We ran DFT-HSE06 on a Sb-for-N substitution in AlN (aluminum nitride) (charge +2, spin 1, about Cs symmetry, nucleus: Al with 3 N at 1.85 to 1.86 Å and 1 Sb at 2.44 Å, 2.44 Å from the atom with the most spin) (remark: the isotropic part lacks core polarization) and found that its smallest-magnitude principal value of the ²⁷Al hyperfine tensor is -3.87 MHz, its ²⁷Al principal hyperfine constant A_ii (middle in magnitude) is -8.66 MHz and its ²⁷Al principal hyperfine constant A_ii (largest in magnitude) is -8.98 MHz.